DFT results

According to DFT (r2SCAN), Ca2AlSn (P21/m) has a real permittivity ε′ at 633 nm of 3.7 and an imaginary part of the dielectric function at 633 nm of 17.

According to DFT (r2SCAN), Ag4(SeO4)I2 (Pna2_1, orthorhombic) has an energy offset between the first and second valence bands of 0.00 eV.